Calculated properties

HfZr5N5 (C2/m), Co interstitial defect | r²SCAN (remark: with one N atom pushed out of its site, with the framework broken) | binding energy of one added Co atom: -1.71 eV
Ni5B2 (C2/c), Co interstitial defect | GGA-PBEsol (remark: with one Ni atom pushed out of its site) | binding energy of one added Co atom: -2.74 eV | volume that one added Co atom takes up: 11.9 Å³
thortveitite-type scandium pyrogermanate, Co interstitial defect | r²SCAN (remark: with the framework broken) | binding energy of one added Co atom: -3.46 eV
Hf3BN2 (Immm), Co interstitial defect | DFT-LDA | binding energy of one added Co atom: -4.22 eV | volume that one added Co atom takes up: 15.4 Å³ | change of the cell's net moment with one Co atom added: 0.00 μB
ordered ZnTe0.5Se0.5 (P-4m2), Co interstitial defect | r2SCAN+rVV10 (remark: may include the filling of a band) | binding energy of one added Co atom: -2.87 eV
NbSiO4 (I4_1/amd), Co interstitial defect | r²SCAN | binding energy of one added Co atom: -3.90 eV | volume that one added Co atom takes up: 11.0 Å³ | change of the cell's net moment with one Co atom added: 1 μB
low-temperature Ru2Ge3, Co interstitial defect | r²SCAN | binding energy of one added Co atom: -1.80 eV | volume that one added Co atom takes up: 9.1 Å³ | change of the cell's net moment with one Co atom added: 1 μB
Ti4AlC3 (P6_3/mmc), Co interstitial defect | r²SCAN | binding energy of one added Co atom: -0.97 eV | volume that one added Co atom takes up: 6.4 Å³ | change of the cell's net moment with one Co atom added: 1.33 μB
Pd3Sn4 (C2/m), interstitial Co | r²SCAN | binding energy of one added Co atom: -0.34 eV | volume that one added Co atom takes up: 6.2 Å³ | change of the cell's net moment with one Co atom added: 1.47 μB
Fe6GaB2 (Immm), interstitial Co | r²SCAN (remark: with the framework broken) | binding energy of one added Co atom: -1.68 eV
Nb5N6 (P63/mcm), interstitial Co | revTPSS | binding energy of one added Co atom: -2.00 eV | volume that one added Co atom takes up: 1.6 Å³ | change of the cell's net moment with one Co atom added: 0.00 μB